Computed values

With DFT-PBEsol, we obtain for Ta2V6Pd in Immm, #71 a formation energy per atom of -0.1 eV per atom.

With hybrid DFT (HSE06), we obtain for CsHg2TlSe4 in I222, #23 a median optical excitation energy of 5.141 eV.